[r2SCAN+rVV10] K2MgBr6 [C2/m, #12]: colour CIELAB (L*) = 66, colour CIELAB (a*) = 0.00, colour CIELAB (b*) = 1, colour CIELAB (C*) = 1
[r2SCAN] SrCu2 [C2/m]: colour CIELAB (L*) = 80, colour CIELAB (a*) = 2, colour CIELAB (b*) = 7, colour CIELAB (C*) = 7
[r2SCAN] CaNi2In9 [P6/mmm, #191]: colour CIELAB (L*) = 86, colour CIELAB (a*) = 2, colour CIELAB (b*) = 1, colour CIELAB (C*) = 2
[r2SCAN] TlCu6O8I [Fm-3m, #225]: colour CIELAB (L*) = 64, colour CIELAB (a*) = -4, colour CIELAB (b*) = 8, colour CIELAB (C*) = 8
[r2SCAN] TiPd2Cu [I4/mmm, #139]: colour CIELAB (L*) = 79, colour CIELAB (a*) = 0.00, colour CIELAB (b*) = 2, colour CIELAB (C*) = 2
[r2SCAN] YPtCuSn2 [I-4m2]: colour CIELAB (L*) = 74, colour CIELAB (a*) = 1, colour CIELAB (b*) = 0.00, colour CIELAB (C*) = 1
[r2SCAN] CoRhGa2 [P4/mmm, #123]: colour CIELAB (L*) = 74, colour CIELAB (a*) = 1, colour CIELAB (b*) = 1, colour CIELAB (C*) = 1
[r2SCAN] Ca2Ru2Si2B [C2/m, #12]: colour CIELAB (L*) = 71, colour CIELAB (a*) = 5, colour CIELAB (b*) = -3, colour CIELAB (C*) = 6
[r2SCAN] Pd6ZnAl [P4/mmm]: colour CIELAB (L*) = 85, colour CIELAB (a*) = -4, colour CIELAB (b*) = 3, colour CIELAB (C*) = 5
[r2SCAN+rVV10] BaAg2GaSe4 [I222]: colour CIELAB (L*) = 51, colour CIELAB (a*) = 2, colour CIELAB (b*) = -11, colour CIELAB (C*) = 11
[r2SCAN+rVV10] NaAgCl5 [C2/c, #15]: colour CIELAB (L*) = 48, colour CIELAB (a*) = -6, colour CIELAB (b*) = 19, colour CIELAB (C*) = 20
[r2SCAN] CaCoB4 [Pbam]: colour CIELAB (L*) = 73, colour CIELAB (a*) = -1, colour CIELAB (b*) = 3, colour CIELAB (C*) = 4
[r2SCAN] Zn2InSn2 [P4/mbm]: colour CIELAB (L*) = 95, colour CIELAB (a*) = 0.00, colour CIELAB (b*) = 0.00, colour CIELAB (C*) = 1
[r2SCAN] Rh4IrAl5 [P4/mmm, #123]: colour CIELAB (L*) = 72, colour CIELAB (a*) = 2, colour CIELAB (b*) = 3, colour CIELAB (C*) = 4
[r2SCAN] Ca3In [P63/mmc, #194]: colour CIELAB (L*) = 79, colour CIELAB (a*) = 13, colour CIELAB (b*) = 11, colour CIELAB (C*) = 17
[r2SCAN] CaInSn [P21/c, #14]: colour CIELAB (L*) = 83, colour CIELAB (a*) = -2, colour CIELAB (b*) = -2, colour CIELAB (C*) = 2
[r2SCAN] Au6ZnGe [I4/mmm, #139]: colour CIELAB (L*) = 84, colour CIELAB (a*) = 5, colour CIELAB (b*) = 6, colour CIELAB (C*) = 8
[r2SCAN] Sc4CPSe2 [P2/m, #10]: colour CIELAB (L*) = 68, colour CIELAB (a*) = -3, colour CIELAB (b*) = 2, colour CIELAB (C*) = 3
[r2SCAN] AuZn2 [Cmcm, #63]: colour CIELAB (L*) = 83, colour CIELAB (a*) = 5, colour CIELAB (b*) = -2, colour CIELAB (C*) = 6
[r2SCAN] Y2Pt3ZnSn4 [P-4m2]: colour CIELAB (L*) = 75, colour CIELAB (a*) = -1, colour CIELAB (b*) = 1, colour CIELAB (C*) = 2
[r2SCAN] La2IrGa3 [Fmmm, #69]: colour CIELAB (L*) = 71, colour CIELAB (a*) = 7, colour CIELAB (b*) = -3, colour CIELAB (C*) = 7
[r2SCAN] AgGaSn [Imm2, #44]: colour CIELAB (L*) = 87, colour CIELAB (a*) = -1, colour CIELAB (b*) = 2, colour CIELAB (C*) = 2
[r2SCAN] Ag5Al3 [P1, #1]: colour CIELAB (L*) = 88, colour CIELAB (a*) = 0.00, colour CIELAB (b*) = 1, colour CIELAB (C*) = 1
[r2SCAN] CsCl-type ErMg: colour CIELAB (L*) = 79, colour CIELAB (a*) = 2, colour CIELAB (b*) = 1, colour CIELAB (C*) = 2